Simulation summary

Ba1 P2 Ti1 in R-3m, cell parameters taken from BaZrP2 by PBEsol → calculated band gap 0.00 eV
Al1 Cu1 Fe1 in P4/nmm by r2SCAN → energy of formation -0.21 eV per atom
Al1 Cu2 Mg2 in Immm by vdW-DF-C09 → density of states within about 0.2 eV of the Fermi level 0.309 states/eV per atom
Ag2 Mg2 P4 Sr3 in P-3m1, -2% (10-10) biaxial strain by HSE06 → calculated smallest direct gap 1.342 eV, energy relative to the unstrained cell 7.283 meV/atom, mean in-plane stress, positive in tension -2.578 GPa
Mo2 Zn1 in P-3m1 by PBEsol → lowest optical phonon at the zone centre (negative if imaginary) 119.5 cm⁻¹, resistivity from phonons at 300 K (in the basal plane) 10.90 μΩ cm, resistivity from phonons at 300 K (along c) 14.53 μΩ cm, electron-phonon coupling constant λ 0.292, electrons' mean free path at 300 K 10.86 nm
Cd2 S1 Se1 in R3m, +3% (0001) biaxial strain by r2SCAN → strain normal to the (0001) plane -2.630 %
Ga2 In5 Sb7 in I-4m2 by r2SCAN+D3(BJ) (remark: doubtful: so small a gap may close between the k-points) → calculated band gap 0.09 eV
Ag1 Br6 Ge1 Tl1 in P312 by PBEsol → elastic constant C33 16.46 GPa, elastic constant C44 8.71 GPa, Poisson's ratio (Hill average) 0.359, longitudinal speed of sound in a polycrystal 2.201 km/s, transverse speed of sound in a polycrystal 1.032 km/s, elastic Debye temperature 109.3 K